Within RPBE, a (110) slab of D03 LaMg3 is found to have an E_ads(O) from RPBE of -2.26 eV.